* Al/Ni-terminated NiAl(110) precovered with 3.0 (EtCp) per nm², with CH₃ adsorbed, cell cross-section 1.64 nm^2: optB88-vdW//rev-vdW-DF2 (remark: the same calculation in rev-vdW-DF2 missed its lab check on clean surfaces; the clean surface's cell may differ in width) adsorption energy difference from the bare surface (positive if weaker) 0.01 eV
* Ir(C2H4)2(acac) adsorbed on Ir(111) precovered with 2.5 acac per nm², 1.61 nm² cell, acac: acetylacetonate: optB88-vdW//rev-vdW-DF2 (remark: the same calculation in rev-vdW-DF2 missed its lab check on clean surfaces; it may split as it lands; it binds differently on the clean surface) adsorption energy difference from the bare surface (positive if weaker) 1.31 eV
* Rh(acac)(CO)2 adsorbed on Rh(211) precovered with 11.2 H per nm², 1.78 nm² cell, acac: acetylacetonate: rev-vdW-DF2 (remark: this method missed its lab check on clean surfaces; an adsorbed state may be short-lived) adsorption energy difference from the bare surface (positive if weaker) 1.11 eV
* NH₃ on the methylcyclopentadienyl-modified Ru(0001) slab (initial MeCp surface density 1.9 per nm²), cell cross-section 1.59 nm^2: optB88-vdW//rev-vdW-DF2 (remark: the same calculation in rev-vdW-DF2 missed its lab check on clean surfaces; the clean surface's cell may differ in width) adsorption energy difference from the bare surface (positive if weaker) 0.32 eV
* Si₂H₆ adsorbed on the CH₃-precovered Si-terminated NbSi₂(101̄2) surface (7.8 CH₃/nm²), cell cross-section 1.53 nm^2: rev-vdW-DF2 (remark: this method missed its lab check on clean surfaces; the surface itself rearranges; an adsorbed state may be short-lived; it may split as it lands; may include a further rebuilding of the surface; it binds differently on the clean surface) adsorption energy difference from the bare surface (positive if weaker) 0.70 eV
* SiH2Cl2 adsorbed on Co/Si-terminated CoSi(100) precovered with 2.6 acac per nm², 1.56 nm² cell, acac: acetylacetonate: rev-vdW-DF2 (remark: this method missed its lab check on clean surfaces; it may split as it lands; an adsorbed state may be short-lived; the clean surface's cell may differ in width; it binds differently on the clean surface) adsorption energy difference from the bare surface (positive if weaker) 1.15 eV
* I-precovered Mo(110) (3.4 I per nm²) with adsorbed Mo(PF₃)₆, cell cross-section 1.75 nm^2: r²SCAN+rVV10//rev-vdW-DF2 (remark: the same calculation in rev-vdW-DF2 missed its lab check on clean surfaces; a ligand is bound by another atom than usual; it binds differently on the clean surface) adsorption energy difference from the bare surface (positive if weaker) -0.37 eV
* Si2Cl6 adsorbed on Si-terminated CoSi2(111) precovered with 2.7 Me-amd per nm², 1.49 nm² cell, Me-amd: N,N'-dimethylacetamidinate: rev-vdW-DF2 (remark: this method missed its lab check on clean surfaces; the layer has a lower arrangement that the search missed; the clean surface's cell may differ in width) adsorption energy difference from the bare surface (positive if weaker) -0.07 eV
* WF₆ adsorbed on the Si-terminated (112) surface of tetragonal WSi₂ precovered with Si at 14.5 nm⁻², cell cross-section 1.24 nm^2: optB88-vdW//rev-vdW-DF2 (remark: the same calculation in rev-vdW-DF2 missed its lab check on clean surfaces; an adsorbed state may be short-lived; the search may have missed a lower arrangement of the layer; it binds differently on the clean surface) adsorption energy difference from the bare surface (positive if weaker) 0.55 eV
* MoCl5 adsorbed on Si-terminated Mo3Si(110) precovered with 3.0 N(CH3)2 per nm², 1.35 nm² cell: rev-vdW-DF2 (remark: this method missed its lab check on clean surfaces; the layer rearranges into a higher form than its reference, and a lower one may exist; it may split as it lands) adsorption energy difference from the bare surface (positive if weaker) 0.58 eV
* Ni(CH2CHCH2)Cp adsorbed on Si-terminated NiSi2(111) precovered with 15.6 Ni per nm², cell cross-section 1.15 nm^2: RPBE//rev-vdW-DF2 (remark: the same calculation in rev-vdW-DF2 missed its lab check on clean surfaces; it binds differently on the clean surface) adsorption energy difference from the bare surface (positive if weaker) 0.11 eV
* Pt(CH3)2(CO)2 adsorbed on Si-terminated PtSi(011) (axes b < a < c) precovered with 3.8 CH3 per nm², 1.58 nm² cell: optB88-vdW//rev-vdW-DF2 (remark: the same calculation in rev-vdW-DF2 missed its lab check on clean surfaces; it may split as it lands) adsorption energy difference from the bare surface (positive if weaker) 0.04 eV
* Ru(CO)₄ adsorbed on the CH₃-precovered Al-terminated RuAl(100) surface (5.6 CH₃/nm²), cell cross-section 1.07 nm^2: RPBE//rev-vdW-DF2 (remark: the same calculation in rev-vdW-DF2 missed its lab check on clean surfaces; the layer rearranges into a higher form than its reference, and a lower one may exist; it may split as it lands) adsorption energy difference from the bare surface (positive if weaker) 2.54 eV
* acac adsorbed on Al-terminated θ-CuAl2(001) precovered with 10.9 Al per nm², 1.83 nm² cell, acac: acetylacetonate: RPBE//rev-vdW-DF2 (remark: the same calculation in rev-vdW-DF2 missed its lab check on clean surfaces; the surface itself rearranges; the layer rearranges into a higher form than its reference, and a lower one may exist; the clean surface's cell may differ in width) adsorption energy difference from the bare surface (positive if weaker) 0.51 eV
* SiH₃Cl on Ru/Si-terminated RuSi(110) (CsCl type) with 14.4 Si/nm² precoverage, cell cross-section 0.97 nm^2: rev-vdW-DF2 (remark: this method missed its lab check on clean surfaces; an adsorbed state may be short-lived; it may split as it lands; it binds differently on the clean surface) adsorption energy difference from the bare surface (positive if weaker) 1.37 eV
* Al(CH₃)₂ adsorbed on the Al-terminated Al₃Ta(110) surface pre-covered by 5.7 I nm⁻², cell cross-section 1.4 nm^2: rev-vdW-DF2 (remark: this method missed its lab check on clean surfaces; an adsorbed state may be short-lived; it binds differently on the clean surface) adsorption energy difference from the bare surface (positive if weaker) -0.34 eV